DFT results

compound & symmetry & theory & remark & maximum zone-center phonon frequency (no LO-TO splitting) [cm^-1] \\
\hline
Ga₅N₄ & R3̄m, No. 166 & rVV10 & without LO-TO splitting & 552 \\
WMo2S2Se4 & Cm & GFN1-xTB (tight binding) & without LO-TO splitting & 379 \\